DFT results

crystal; symmetry; functional; remark; ΔE_f [eV per atom]
tetragonal Au3InSn2; P4mm, tetragonal; r²SCAN+rVV10; -; -0.03
rhombohedral CuSbSn; R-3m, rhombohedral; PET-OMat-S (machine-learned potential); doubtful: it relaxed to a cell whose proportions differ from the given one's by over 8%; 0.06